Computed values

With r2SCAN, we obtain for substitutional mercury on the zinc site in monoclinic Ca5ZnO6 (C2/m) (1/4 substitution) an energy of substitution of 1.9 eV.
With PET-OMAD-S (machine-learned potential), we obtain for Cd substituting for Sn in Ti6PtSn2 (P-62m) (1 in 6) an energy of substitution of 1.5 eV.
Calculations on substitutional nitrogen on the boron site in primitive tetragonal YRh4B4 (1/16 substitution) with MS-B86bl (remark: doubtful: it includes the strain energy of another functional's geometry) yield an energy of substitution of 2.0 eV.
With LDA, we obtain for substitutional phosphorus on the oxygen site (site 7 of 9) in triclinic La2W2O9 (1/18 substitution) (remark: doubtful: it includes the strain energy of another functional's geometry) an energy of substitution of 6.8 eV.
Calculations on substitutional lithium on the magnesium site (4-fold site) in hexagonal Mg6YAg4 (P-6m2) (1/18 substitution) with r2SCAN yield an energy of substitution of 0.1 eV.
With MACE-MPA-0 (machine-learned potential), we obtain for substitutional vanadium on the cobalt site in cubic Co2FeAl (Fm-3m) (1/16 substitution) an energy of substitution of 0.9 eV.
Calculations on substitutional sodium on the copper site (site 2 of 2) in kesterite Cu2ZnGeTe4 (1/8 substitution) with PBEsol yield an energy of substitution of -0.6 eV.
Calculations on As substituting for Si in Cu5Si2S7 (P1) (1 in 4) with r2SCAN yield an energy of substitution of 2.1 eV.
With MACE-MPA-0 (machine-learned potential), we obtain for substitutional germanium on the arsenic site (site 5 of 6) in monoclinic Ga4PAs3 (Pm) (1/12 substitution) an energy of substitution of 0.9 eV.
With SevenNet-l3i5 (machine-learned potential), we obtain for substitutional chlorine on the oxygen site in tetragonal CaCuO2 (P4/mmm) (1/16 substitution) an energy of substitution of 1.8 eV.
Calculations on substitutional mercury on the indium site (site 3 of 8) in trigonal In8P3As5 (P3m1) (1/24 substitution) with MS1 (remark: doubtful: it includes the strain energy of another functional's geometry) yield an energy of substitution of 1.1 eV.
Calculations on substitutional molybdenum on the manganese site in orthorhombic Mn2Ni5Si (Pbam) (1/8 substitution) with PBEsol yield an energy of substitution of 1.0 eV.